Simulation summary

1. amorphous InGaZnO4 with 6.9 OH per nm², those unreacted O-H bonds that were held in place (1 per cell) around the step O-H* + O-AlMe2* → (O)2AlMe* + CH4 (earlier: AlMe3 monomer binds at O-H and loses Me as CH4), 1.2 nm² cell: finite-field PBEsol (remark: not checked against measurements; one small patch, and a learned potential made the glass; another conformer than in r2SCAN+rVV10; each bond is taken as a local mode) total IR int. of their str. modes (before step, out-of-plane E-field) 16 km/mol
2. β-Si3N4(0001) with 6.0 NH2 and 6.0 NH per nm², those unreacted N-H bonds that were held in place (17 per cell) around the step Ru(chd)(CO)3 → Ru(chd)(CO)2* + CO (chd = 1,3-cyclohexadiene), 1.5 nm² cell: finite-field PBEsol (remark: not checked against measurements; the product may have lower forms; each bond is taken as a local mode) summed IR stretch intensity (after the step, E ⊥ surface) 149 km/mol
3. (0001)-oriented α-Al2O3 with a hydroxylated surface (15.3 bridging OH sites/nm²), those unreacted O-H bonds that were held in place (15 per cell) around the step O-H* + HfCl4 → O-HfCl3* + HCl, 1.4 nm² cell: finite-field PBEsol (remark: not checked against measurements; the product may have lower forms; each bond is taken as a local mode) summed IR stretch intensity (after the step, E ⊥ surface) 102 km/mol
4. hydroxylated bixbyite-phase In2O3(111) with 3.4 × 10¹⁴ bridging OH per cm², those unreacted O-H bonds that were held in place (2 per cell) around the step O-H* + HfCl4 → O-HfCl3* + HCl, 1.8 nm² cell: finite-field PBEsol (remark: not checked against measurements; the product may have lower forms; each bond is taken as a local mode) summed IR stretch intensity (after the step, E ⊥ surface) 34 km/mol
5. AlN(10-10), with one NH2 on each top Al and one H on each top N, those unreacted N-H bonds that were held in place (3 per cell) around the step N-H* + N-Hf(NH2)3* → (N)2Hf(NH2)2* + NH3 (earlier: HfCl4 binds at N-H and loses Cl as HCl, then NH3 replaces the grafted group's Cl with NH2, releasing HCl (three times)), 0.9 nm² cell: finite-field PBEsol (remark: not checked against measurements; another conformer than in r2SCAN+rVV10; each bond is taken as a local mode) total IR int. of their str. modes (before step, out-of-plane E-field) 100 km/mol
6. H-terminated Ge(100)-(2×1) (one H per dimer atom), those unreacted Ge-H bonds that were held in place (7 per cell) around the step Ge-H* + HfCl4 → Ge-Cl* + HfHCl3, 1.3 nm² cell: finite-field PBEsol (remark: not checked against measurements; each bond is taken as a local mode) total IR int. of their str. modes (before step, out-of-plane E-field) 176 km/mol
7. (0001) face of 4H-SiC with each surface silicon capped by a single OH group, those unreacted O-H bonds that were held in place (9 per cell) around the step O-H* + SiMe3(NMe2) → O-SiMe3* + HNMe2, 1.0 nm² cell: finite-field PBEsol (remark: not checked against measurements; an idealized termination; each bond is taken as a local mode) total IR int. of their str. modes (before step, out-of-plane E-field) 62 km/mol
8. α-cristobalite SiO2(101) with 4.9 single silanols per nm², those unreacted O-H bonds that were held in place (5 per cell) around the step O-Hf(C5H5)(NMe2)2* → O-HfH(C5H5)(NMe2)* + MeN=CH2 (earlier: HfCp(NMe2)3 binds at O-H and loses NMe2 as HNMe2), 1.6 nm² cell: finite-field PBEsol (remark: not checked against measurements; the product may have lower forms; each bond is taken as a local mode) summed IR stretch intensity (after the step, E ⊥ surface) 24 km/mol
9. Si0.5Ge0.5(100), with OH on each dimer's Si and H on its Ge, on alternate sides of the row, those unreacted O-H bonds that were held in place (1 per cell) around the step O-H* + SiMe3(NMe2) → O-SiMe3* + HNMe2, 1.2 nm² cell: finite-field PBEsol (remark: not checked against measurements; one random arrangement of the alloy; each bond is taken as a local mode) total IR int. of their str. modes (before step, out-of-plane E-field) 18 km/mol
10. GaAs(110) passivated with one OH group on every outermost Ga and one H atom on every outermost As, those unreacted O-H bonds that were held in place (1 per cell) around the step O-H* + MoO2Cl2 → O-MoO2Cl* + HCl, 1.4 nm² cell: finite-field PBEsol (remark: not checked against measurements; each bond is taken as a local mode) total IR int. of their str. modes (before step, out-of-plane E-field) 9 km/mol